1. amorphous InGaZnO4 of low density (5.24 g/cm³), O atom (bonded to 1 In and 2 Ga; 2.88 Å from the defect) at interstitial H (charge -1; as a hydroxyl; nearest metals Ga at 2.4 Å, Zn at 2.8 Å, In at 2.9 Å, Ga at 3.0 Å and Ga at 3.2 Å): HSE06 on r²SCAN geometries (remark: such values missed their lab check; a learned potential made the glass; it may ionize in a larger cell; metals trap two of the electrons, and in HSE06 such forms are almost never as stable as charge +1; includes a lasting rearrangement of the glass) quadrupole coupling C_Q of ¹⁷O 4.52 MHz
2. amorphous SiO2 with 4.1 OH/nm², Hf(NO3)4 adsorbed on a full inhibitor layer of (dimethylamino)trimethylsilane (bound by SiMe3(NMe2) + H* → SiC3H9* + C2H7N; 2.8 per nm²), less one molecule per cell,, 1.45 nm² supercell, gas pressure 10 Pa: transition-state theory on HSE06-D3(BJ)//r²SCAN+rVV10 (remark: not checked against measurements; one patch of a glass that a learned potential made; the slab has a lower form; with estimated vibrations) log10 of the equilibrium fractional coverage by the intact molecule, ignoring reactions (250 °C) -8.4
3. In2O3 (amorphous), In atom (bonded to 7 O; to 6 O without the defect; 2.79 Å from the defect) at interstitial H (charge -1; as a hydroxyl; nearest metals In at 2.4 Å, In at 2.5 Å, In at 2.6 Å, In at 2.8 Å and In at 3.1 Å): LAK on r²SCAN geometries (remark: such values missed their lab check, which had only other elements; a learned potential made the glass; the structure isn't a minimum in HSE06; metals trap two of the electrons, and in HSE06 such forms are almost never as stable as charge +1; includes a lasting rearrangement of the glass; the sign means little, as η is near 1) quadrupole coupling C_Q of ¹¹⁵In 98 MHz
4. free pair of neutral calcium and iridium atoms, ΔE = E_pair − ΣE_atom, lowest electronic state identified: scalar-relativistic Hartree-Fock (remark: not checked against measurements; lacks spin-orbit coupling, which matters here) interaction energy (1 Å apart) 144.4 eV, interaction energy (1.1 Å apart) 90.72 eV, interaction energy (1.2 Å apart) 57.43 eV, interaction energy (1.3 Å apart) 36.28 eV, interaction energy (1.4 Å apart) 22.84 eV, interaction energy (1.5 Å apart) 14.47 eV
5. amorphous In-Ga-Zn oxide (In:Ga:Zn = 2:2:1), O atom (of a hydroxyl; neighbours Ga at 1.92 Å (which has 5 O), Zn at 2.00 Å (4 O); H at 0.995 Å; 1.0 Å from the defect) at interstitial H (charge +1; as a hydroxyl; nearest metals Ga at 2.3 Å, Zn at 2.5 Å, Zn at 2.9 Å, In at 3.0 Å and In at 3.1 Å), 1 eV broadening, energy scale calibrated to ZnO's measured peak: LAK with a full core hole on r²SCAN geometries (remark: not checked against measurements; a learned potential made the glass) peak cross-section of the O K-edge absorption (1st of 3 peaks) 1.23 Mb, peak cross-section of the O K-edge absorption (2nd of 3 peaks) 1.33 Mb, peak cross-section of the O K-edge absorption (3rd of 3 peaks) 0.36 Mb
6. beta-Ga2O3 (space group C2/m), F on O's site next to a vacancy of Ga, charge -1, spin 1/2, on the Ga site with 4 O at a mean 1.84 Å and the O site with 3 Ga at a mean 1.91 Å, about Cs symmetry, nucleus: Ga with 4 O at 1.82 to 1.86 Å, 4.28 Å from the atom with the most spin: DD-PBE0 on HSE06 geometries quadrupole coupling eQVzz/h of ⁶⁹Ga 15.9 MHz, net spin on the atom (in its Voronoi cell) 0.000 electrons
7. Si(111), with one H on each top Si atom, etch step (*Si)GeH(OH)2 + HCl(g) → *SiH + GeHCl(OH)2(g) (HCl breaking the last Ge-Si back bond), 1.15 nm² cell: r²SCAN+rVV10 (remark: its k-points omit Γ, so the gap may be too wide) lowest unoccupied level of the slab (after the step, with any gaseous product gone, relative to vacuum) -3.62 eV
8. amorphous ZrO2 on amorphous Al2O3, O atom (bonded to 1 Al at 1.86 Å and 2 Zr at 2.05 to 2.13 Å; 2.9 Å from the defect's centre; 1.6 Å into the amorphous ZrO2 from the interface) at an O vacancy (charge +1; spin moment 1 μB; 3.1 Å into the amorphous ZrO2 from the interface) in a stack: r²SCAN ΔSCF on HSE06 geometries (remark: atoms' shifts narrowly missed their lab check; one small model of the interface; the mean of any spin-split line; includes a wider rearrangement of the stack) core-level O 1s binding-energy shift (relative to the same atom without the defect) 0.52 eV